Computed values

1. reaction Ru(cymene)(tmm)* → Ru(cyclo[C(CH(CH3)2)CHCHC(CH2)CHCH])(tmm)* + H* on Ru(0001), cymene: p-cymene, tmm: trimethylenemethane: rev-vdW-DF2 carbon-hydrogen distance in the activated complex (bond being broken) 1.42 angstrom, magnitude of the imaginary frequency at the transition state in the rigid-slab approximation 811 1/cm, net Bader charge of the adsorbate at the transition state -0.16 e, ZPVE correction to the forward barrier height -0.12 eV
2. a free-standing (112) film of 8 cation layers cut from tetragonal (P42/nmc) Hf0.5Zr0.5O2, indexed on a 3.6 × 3.6 × 5.2 Å cell, Hf and Zr in alternate planes, with 3 H2O taken up on each face per 37 Å² cell: PBEsol on r2SCAN+rVV10 geometries (remark: not checked against measurements) E(parent bulk) − E(monoclinic P21/c bulk) 106.6 meV per cation
3. gaseous SnCl3(OSiH3), name: trichloro(siloxo)tin: ωB97M-V//ωB97X-D3(BJ) O 2p character of the orbital vacated on vertical ionization 52 %, H 1s character of the orbital vacated on vertical ionization 33 %, Si 3p character of the orbital vacated on vertical ionization 7 %, Cl 3p character of the orbital vacated on vertical ionization 6 %, RMS radius of the vertically ionized orbital 1.9 angstrom
4. amorphous In-Ga-Zn oxide (In:Ga:Zn = 3:1:2), O atom (bonded to 2 In and 1 Ga at 1.85 to 2.12 Å), defect-free, quenched sample 1: HSE06 on r2SCAN geometries (remark: such values missed their lab check; a learned potential made the glass) electric quadrupole coupling constant C_Q of the O-17 nucleus 5.26 MHz
5. gaseous AgCl(PMe3), name: chloro(trimethylphosphine)silver: ωB97X-D3(BJ) interatomic distance d(Ag-Cl) 2.294 angstrom, interatomic distance d(Ag-P) 2.319 angstrom, bond angle ∠(Cl–Ag–P) 180 degrees
6. ligand-exchange pathway from SiH2Cl2 + SiH2I2 to SiHCl2I + SiH3I in the gas phase: ωB97M-V//ωB97X-D3(BJ) (remark: not checked against measurements) Δ_rH(298 K) 0.6 kJ/mol, Gibbs free energy of reaction at 100 °C and 1 bar -0.3 kJ/mol, Gibbs free energy of reaction at 200 °C and 1 bar -0.6 kJ/mol, Gibbs free energy of reaction at 300 °C and 1 bar -1.1 kJ/mol, Gibbs free energy of reaction at 400 °C and 1 bar -1.5 kJ/mol
7. silanol-terminated SiO2 (α-cristobalite, (101) face) with 4.9 single ≡Si–OH sites per nm², C atom (in a molecule with no bond to the surface; bonded to 3 H and C; one of 2 alike) of intact adsorbed 3-hexyne, adsorbed at an areal density of 0.61/nm²: PBEsol ΔSCF on r2SCAN+rVV10 geometries (remark: not checked against measurements) core-level C 1s binding-energy shift (relative to C bonded to 3 H and C in gaseous hexyne) -0.49 eV
8. Y(EtCp)3 adsorbed on bare Cu(111), coverage 0.67 per nm², intact: r2SCAN+rVV10 adsorbate net charge from Bader analysis 0.05 e, adsorbate-induced work function change -1.20 eV
9. gas-phase reaction MoI3 → MoI2 + I: PBE0-D3(BJ) bond dissociation enthalpy (BDE) at 298 K 250.0 kJ/mol, reaction entropy at 298 K and 1 bar 137 J/(mol K)
10. gas-phase dissociative ionization e⁻ + SbH2(NHMe) → SbH2⁺ + NHMe + 2 e⁻: B2GP-PLYP-D3(BJ)//ωB97X-D3(BJ) (remark: not checked against measurements) thermochemical threshold at 0 K 10.91 eV
11. Rh, diffusion of the Cr_{Rh}-V_{Rh} complex, path: the lowest for long-range travel: DFT (r2SCAN) (remark: the same calculation in PBEsol missed its lab check) volume of migration, defined as +∂E_m/∂p 2.1 Å³, lowest slope of migration energy vs. tensile biaxial strain in the (111) plane among hop orientations -80 meV/%, dE_m/dε for in-plane biaxial strain, (111) plane (ε > 0 in tension, max. over orientations) -37 meV/%, (∂E_m/∂ε)_min over orientations, uniaxial stress along [100], tension positive -102 meV/%, maximum strain derivative of the migration barrier over orientations, uniaxial stress along [100] (tensile strain positive) 30 meV/%
12. Si0.5Ge0.5(100)-(2×1), with one H on each dimer atom, etch step (*Si)2(*SiH)GeH + H2O2(g) → (*Si)(*SiH)GeH(OH) + *Si(OH) (H2O2 breaking the Ge-Si back bond), at a site where one Ge atom starts bonded to H at 1.54, Si at 2.40, Si at 2.41, Si at 2.44 Å, 1.22 nm² cell: r2SCAN+rVV10 (remark: not checked against measurements; one random arrangement of the alloy) energy of adsorption before the reaction step (negative if bound) -0.31 eV, energy of reaction, separated reactants to product -3.55 eV
13. elementary step MoOF* + * → MoF* + O* on Mo(321): optB88-vdW//rev-vdW-DF2 (remark: the same calculation in rev-vdW-DF2 missed its lab check) energy barrier for the surface reaction from the adsorbed initial state 0.57 eV
14. organosilicate glass (SiCOH) with CH2 as a quarter of its bridges (modelled as Si32C16O48H32), one NO molecule, at one cell's bottleneck, in a ring of 8 Si, 2 C and 6 O atoms, centred 1.35 Å from the nearest atom of the undisturbed glass, closest contact O to H 2.33 Å: PBE0-D3(BJ) on r2SCAN+rVV10 geometries (remark: not checked against measurements; the glass is a bond-switching model; the search can miss sites where the gas takes an electron or reacts; a lower site may be missing) percolation barrier for diffusion through the glass, measured from the deepest site 0.74 eV
15. LaAu in Pnma, r2SCAN structure, axes b < c < a: PBEsol + Boltzmann transport with a constant relaxation time (remark: the same calculation in r2SCAN missed its lab check on Hall coefficients for a constant mean free path; a component's sign depends on the scattering that is assumed) ordinary Hall coefficient for B ∥ a and ω_cτ ≪ 1 at 295 K (R_H < 0 for electrons) 6.64 ×10⁻¹⁰ m³/C, ordinary Hall coefficient for B ∥ b and ω_cτ ≪ 1 at 295 K (R_H < 0 for electrons) -2.71 ×10⁻¹⁰ m³/C, low-field ordinary R_H (295 K, H ∥ c) -8.17 ×10⁻¹⁰ m³/C, ordinary ⟨R_H⟩ (295 K, B → 0, orientation average) -1.41 ×10⁻¹⁰ m³/C
16. the gas-phase reaction Hf(CH3)2Cp2 + Si(OH)(OSiH3)3 → Hf(OSi(OSiH3)3)(CH3)2Cp + CpH, second reactant: a molecular model of a lone silanol; surface modeled: silica: ωB97X-D3(BJ) d(Hf–O) of the new bond in the first product 1.96 angstrom, MBO of the newly formed Hf–O bond in product 1 0.89, Hirshfeld charge of Hf in the first product 0.69 e, H-C bond length in the second product (bond formed by the reaction) 1.11 angstrom, Mayer bond order of the new H-C bond in the second product 0.92
17. gaseous TiCp(OMe)3: PBE0-D3(BJ) r_min(Ti–C), centre to ligand 2.373 angstrom, maximum centre–ligand Ti–C bond distance 2.395 angstrom, r_min(Ti–O), centre to ligand 1.797 angstrom, maximum centre–ligand Ti–O bond distance 1.812 angstrom, intrinsic atomic orbital partial charge on the central titanium 1.43 e, q(Ti) of the central atom from Bader analysis 2.19 e
18. two-atom system of uncharged Y and Ru in free space, lowest-energy state found, classical scattering from the repulsive branch, as a function of c.m. collision energy: scalar-relativistic ωB97M-V (remark: not checked against measurements) transport cross section at 100 eV 4.43 Å², transport cross section at 300 eV 2.98 Å², transport cross section at 1000 eV 1.72 Å², transport cross section at 3000 eV 0.902 Å²
19. vacuum-separated ZrO2 (111) slab containing 5 cation planes and constructed from the non-centrosymmetric orthorhombic structure (space group Pca2_1), [001] polar axis, 1×2 in-plane cell, 3 F⁻ per 92 Å² cell added to the positive side, each paired with one F replacing O on the negative side: r2SCAN+rVV10 (remark: not checked against measurements; the k-mesh can miss a band edge) electron affinity from the bulk CBM at the positive polar surface 2.72 eV, electron affinity of the P− face measured from the bulk E_C 2.34 eV
20. TiO2 in the rutile structure with Ti partially replaced by Sc and W (2 and 1, respectively, in 8 formula units), zero-stress geometry, most favorable configuration found, SG Imm2, directions from the ideal rutile cell, a ≤ b: DFT (PBEsol) (remark: the same calculation in PBEsol on the r2SCAN+rVV10 structure missed its lab check) ε_∞ along a 6.24, clamped-ion permittivity along the b axis 6.24, ε^∞_cc 7.23
21. the gas-phase reaction Ti(OiPr)4 + SiH4 → TiH(OiPr)3 + SiH3(OiPr): r2SCAN-D4//PBE0-D3(BJ) (remark: not checked against measurements) ΔH_rxn at 298 K 78.0 kJ/mol
22. gaseous CF3CF: ωB97M-V//ωB97X-D3(BJ) (remark: not checked against measurements) EA_ad 1.80 eV
23. CuAu-ordered Ga0.5Al0.5As, substitutional Pt on the Ga site (PtGa), ordered phase of the alloy: DD-RSH-CAM zero-phonon line for electron capture in charge state 0 1.17 eV, relaxation energy for electron capture in charge state 0 0.14 eV, ⟨ħω⟩ (e⁻ capture, initial q = 0) 29 meV, HR factor S, lower limit (e⁻ capture, charge state 0) 4.9, classical NMP barrier (e⁻ capture, initial charge state 0) 1.86 eV, free-to-bound emission peak (radiative electron capture, initial q = 0) 1.03 eV
24. copper at the coincidence-lattice interface of rhodium (111) with the (0001) face of β-phase Si3N4, solute on the most open Rh site, one per 1.56 nm², 25:3 cell match, 30° rotation, Si3N4 strain 2% and 2%: DFT (r2SCAN) (remark: not checked against measurements; an idealized interface, with no sites tried inside the Si3N4) segregation energy relative to a substitutional site in bulk Rh (negative = favorable segregation) -0.51 eV